Simulation summary

| Formula | Symmetry | Method | Remark | Result |
|---|---|---|---|---|
| Ni3Ge | P63/mmc | r2SCAN meta-GGA | - | volume 11.0 Å³/atom |
| TaMo2N | Cmmm | HSE06 hybrid DFT | without LO-TO splitting | highest zone-center phonon frequency 647 cm-1 |